Computed values

r²SCAN+U gives V5P6O24Te (P1) a calculated electronic band gap E_g with SOC included of 0.00 eV.